Task: estimate the DFT-r2SCAN result for orthorhombic FeYO3 (100) (5.5 Å thick) (remark: doubtful: it includes the strain energy of another functional's geometry).
Answer: surface energy 1.2 J/m2

Task: estimate the DFT-r2SCAN result for Sn3GaSc2 (101) [No. 141] (8.2 Å thick).
Answer: surface energy 1.0 J/m2

Task: estimate the DFT-r2SCAN result for RaO (11-20) [No. 194] (7.8 Å thick).
Answer: surface energy 0.4 J/m2

Task: estimate the PET-OMat-S (machine-learned potential) result for SnIrU (10-10) [No. 189] (12.6 Å thick).
Answer: surface energy 1.2 J/m2

Task: estimate the DFT-HSE06 result for the (010) surface of Ga5AlP4As2 [Cm] (11.7 Å film).
Answer: surface energy 0.7 J/m2

Q: What does HISS+SOC give for ZnRh2Ta (100) [No. 139] (6.1 Å thick) (remark: doubtful: it includes the strain energy of another functional's geometry)?
A: The surface energy is 2.7 J/m2.

Q: What does HSEsol give for PdSr3Ba2 (100) [No. 71] (8.8 Å thick) (remark: doubtful: it includes the strain energy of another functional's geometry)?
A: The surface energy is 0.5 J/m2.

Task: estimate the PET-OMat-S (machine-learned potential) result for In6Pt4Ba (001) [No. 121] (14.9 Å thick).
Answer: surface energy 0.8 J/m2

Task: estimate the DFT-PBEsol result for Pd2Sr2Ba (100) [No. 36] (4.5 Å thick).
Answer: surface energy 0.6 J/m2

Task: estimate the r²SCAN+SOC result for AlZnRhIr (110) [No. 216] (6.3 Å thick).
Answer: surface energy 2.2 J/m2

Q: What does DFT-r2SCAN give for the (100) surface of MnFe5Ni6 [C2/m] (12.2 Å film) (remark: doubtful: this method may have relaxed the cell to another structure than the given one)?
A: The surface energy is 2.2 J/m2.

Q: What does DFT-HSE06 give for ZnAuCa4 (110) [No. 123] (10.3 Å thick) (remark: doubtful: it includes the strain energy of another functional's geometry)?
A: The surface energy is 0.6 J/m2.

Q: What does DFT-r2SCAN give for Heusler InNi2Zr (110) [No. 225] (4.4 Å thick)?
A: The surface energy is 1.6 J/m2.

Q: What does DFT-PBEsol give for Pt3Cr (0001) [No. 194] (6.7 Å thick)?
A: The surface energy is 2.0 J/m2.

Task: estimate the DFT-HSE06 result for NaBC (11-20) [No. 194] (4.2 Å thick).
Answer: surface energy 1.8 J/m2

Task: estimate the PET-MAD-S 1.6 (machine-learned potential) result for TiZrHf2N4 (11-20) [No. 166] (4.7 Å thick).
Answer: surface energy 3.0 J/m2